α-quartz O2Si [P3_221, No. 154], S–As defect pair (S(O)–As(Si)), charge -1, atom: Si with 3 O at 1.61 to 1.63 Å and 1 S at 2.08 Å, 2.1 Å from the defect by r2SCAN -> Si Bader charge q (ground state) 3.10 e, shift in the QTAIM atomic charge of Si from its value in the defect-free crystal -0.13 e
Si(110):H with a single H on every topmost Si atom, surface Si atom (bonded to 3 Si, and to Hf of the adsorbate; 0.1 Å above the adsorbate-free surface's top heavy atom) beside the adsorbed product of the step Si-H* + HfCl4 → Si-HfCl3* + HCl, adsorbed at an areal density of 0.80/nm² by r²SCAN on r²SCAN+rVV10 geometries (remark: the product may have lower forms) -> ground-state QTAIM charge of Si -0.31 e, final-state Bader charge of Si, including the core-hole charge -1.50 e